First-principles data

When the Cr_Al defect in ordered Ga₀.₁₂₅Al₀.₈₇₅N in #8 (alloy with ordered site occupancy, 4b crystallographic site with 4 adjacent nitrogen atoms, 1.89 Å away on average) is calculated with DD-RSH-CAM, the nearest-neighbor Cr-N distance (charge state +1) is 1.85 angstrom, the Δr(Cr) from the lattice site, q = +1 is 0.02 angstrom, the nearest-neighbor Cr-N distance (charge state 0) is 1.94 angstrom, the Δr(Cr) from the lattice site, q = 0 is 0.06 angstrom, the nearest-neighbor Cr-N distance (charge state -1) is 2.05 angstrom and the Δr(Cr) from the lattice site, q = -1 is 0.03 angstrom.

We ran HSE06 on the P_N defect in aluminum nitride (charge +1, spin 1/2, about C3v symmetry, nucleus: Al with 3 N at 1.85 to 1.88 Å and 1 P at 2.22 Å, 2.22 Å from the atom with the most spin, mean of 3 alike) (remark: the isotropic part lacks core polarization) and found that its smallest-magnitude principal value of the ²⁷Al hyperfine tensor is -9.15 MHz, its ²⁷Al principal hyperfine constant A_ii (middle in magnitude) is -13.7 MHz and its largest-magnitude principal value of the ²⁷Al hyperfine tensor is -14.0 MHz.